According to DFT-PBEsol, orthorhombic TaAsSe (Pbcm) has a density of states within about 0.4 eV of the Fermi energy of 0.516 states/eV per atom, a G_VRH of 56.23 GPa, a Young's modulus (Voigt–Reuss–Hill average) of 147.3 GPa, a ν_VRH of 0.310, a vL (polycrystal) of 4.555 km/s and a polycrystalline shear wave velocity of 2.389 km/s. At the DFT-PBEsol level, orthorhombic TaNbAu8 (Cmmm) (remark: doubtful: it relaxed to a cell whose proportions differ from the given one's by over 8%) shows a density of states within about 0.4 eV of the Fermi energy of 0.477 states/eV per atom, a max. Γ phonon freq. (computed cell) of 208.2 cm-1 and a TaAu4–NbAu4 mixing energy (I4/mmm endmembers as reference) of -0.820 meV/atom.